crystal & space group & system & theory & result \\
\hline
PtZrIrS$_5$ (platinum zirconium iridium sulfide) & Pm & - & r2SCAN+rVV10 & ρ$_{calc}$ 6.76 g cm⁻³; signed distance to the hull of all other phases (positive above) 53 meV per atom; cohesive energy per atom 5.33 eV/atom; DOS at E$_F$ 0.04 per eV per atom \\
TiIr$_2$O$_6$ (titanium iridium oxide) & P2$_1$/c & - & r²SCAN & ρ$_{calc}$ 9.24 g cm⁻³; signed distance to the hull of all other phases (positive above) 14 meV per atom; cohesive energy per atom 5.73 eV/atom; DOS at E$_F$ 0.34 per eV per atom \\
Ti6CuGa & P-6m2 & - & r²SCAN & net spin moment 0.0 Bohr magnetons per atom \\
Ba-Pb compound BaPb$_2$ & P-3m1 & - & r2SCAN+rVV10 & shear modulus μ 18 GPa; Young's modulus (Y) 46 GPa \\
Rb$_2$HgO$_2$ (rubidium mercury oxide) & I4/mmm & - & r²SCAN & ρ$_{calc}$ 5.50 g cm⁻³; signed distance to the hull of all other phases (positive above) -246 meV per atom; cohesive energy per atom 2.68 eV/atom \\
BiMg$_3$O$_5$ (bismuth magnesium oxide) & P-1 & - & r2SCAN+rVV10 & net spin moment 0.0 Bohr magnetons per atom \\
Be$_2$Al$_6$O$_{11}$ (beryllium aluminum oxide) & P2$_1$ & - & r²SCAN & ρ$_{calc}$ 3.76 g cm⁻³; signed distance to the hull of all other phases (positive above) 24 meV per atom; cohesive energy per atom 6.41 eV/atom \\
SnBeAsP & Cc & - & r²SCAN & bulk modulus B 73 GPa \\
PtHf$_4$N$_3$ (platinum hafnium nitride) & P6$_3$/mmc & - & PBEsol & bulk modulus B 241 GPa \\
Ta-Re-Au compound Ta$_6$ReAu & Pm-3 & (111) surface & r²SCAN & γ$_{surf}$ 2.8 J/m2 \\
Bi$_2$Ba$_2$OSe$_4$ & C2/m & - & r²SCAN & volume 31 A^3/atom \\
VAsO5 & P1 & (1-10) surface & r²SCAN & γ$_{surf}$ 0.2 J/m2 \\